DFT results

[GLLB-SC] 2H-ZnS, [11-20] axis strained uniaxially by +1.2%: theoretical Eg^dir = 3.671 eV [measured: unstrained ZnS (2H, P63mc): band gap = 3.91 eV (2 K, gap at Gamma)]
[GAM] SnSi2C3 [Imm2]: average volume per atom = 12.0 Å³/atom
[PBEsol] InBN2 [P-4m2]: lowest optical phonon frequency at Γ (imaginary shown as negative) = 246.1 cm-1
[PET-OMat-S+D3(BJ) (machine-learned potential)] Ga4BSb5 [I-4m2]: polycrystalline shear modulus in the Voigt-Reuss-Hill approximation = 32.16 GPa, Young's modulus (Voigt–Reuss–Hill average) = 81.53 GPa, stiffness matrix element C11 = 106.9 GPa, stiffness matrix element C12 = 25.92 GPa, stiffness matrix element C13 = 42.01 GPa, stiffness matrix element C33 = 92.32 GPa
[PBEsol] Sr2RuGa [R3m], under an applied pressure of 1.5 GPa: DOS within ~0.2 eV of EF = 0.845 states/eV per atom, mean Fermi velocity ⟨vF⟩ = 3.317 10⁵ m/s
[PBEsol] Sr2Fe2OS2Cl2 [I4/mmm], [001] axis strained by +2%, remaining dimensions unchanged: net magnetization = 0.89 Bohr magnetons per atom
[r2SCAN] K2ZnSnSeTe3 [Cm]: lowest optical phonon frequency at Γ (imaginary shown as negative) = 48.68 cm-1
[HSE06] MgAg2SiSe4 [I-42m]: average volume per atom = 25.4 Å³/atom